First-principles data

| Crystal | Space group | System | Method | Remark | Result | expt. |
|---|---|---|---|---|---|---|
| MgRh2Ni | I-4m2 | - | r²SCAN | - | calculated band gap 0.00 eV | - |
| PdTeSe | P2_1/m | - | r2SCAN+SOC | - | density of states within about 0.2 eV of the Fermi level 0.446 states/eV per atom | - |
| Zr2Ni2Au | P4/mbm | (101) surface, 10.4 Å film | HSE06 | doubtful: it includes the strain energy of another functional's geometry | surface energy 2.00 J/m² | - |
| BaCa2Sn | Cmcm | - | PET-OMAD-S (machine-learned potential) | - | volume 38.1 Å³ per atom | - |
| ScTiCo2(110) | Fm-3m | 6.4 Å thick film | PBEsol | - | work function 4.05 eV | - |
| InGa3P3Sb | Pmm2 | Sn substituting for Sb (Sn_{Sb}), on 1 of 4 sublattice sites | r²SCAN | - | lattice constant a 3.944 Å; lattice constant b 8.193 Å; lattice constant c 5.770 Å; mean distance from the doped site to its 4 nearest neighbours 2.663 Å; change in volume per atom -0.415 % | - |
| ScPd | Cmcm | - | r2SCAN+D3(BJ)-ATM | - | formation energy -0.89 eV per atom | ScPd (phase not stated): formation enthalpy = -179 kJ/mol (298 K, high temperature calorimetry) |
| Hf2ZrIrAu2Al3 | Amm2 | - | MACE-MPA-0 (machine-learned potential) | - | shear modulus (Hill average) 57.37 GPa; Young's modulus (Hill average) 152.3 GPa; Poisson's ratio (Hill average) 0.328; longitudinal speed of sound in a polycrystal 4.438 km/s; transverse speed of sound in a polycrystal 2.248 km/s; elastic Debye temperature 285.6 K | - |
| Zr3Ni4Sb2As2 | Fmm2 | neutral Ni-on-Zr antisite (10-fold site), 33-atom cell, from the pure elements | r2SCAN+rVV10 | doubtful: it includes the strain energy of another functional's geometry | formation energy 4.03 eV | - |
| AgCu2BiSe4 | Fmm2 | - | HSE06 | - | density of states within about 0.4 eV of the Fermi level 0.201 states/eV per atom | - |
| Sc3HfCu2(110) | P4/mmm | 9.0 Å thick film | PBEsol | - | surface energy 1.44 J/m² | - |
| Sr6IrRh | Amm2 | - | r2SCAN+D3(BJ)-ATM+SOC | - | density of states within about 0.4 eV of the Fermi level 0.584 states/eV per atom | - |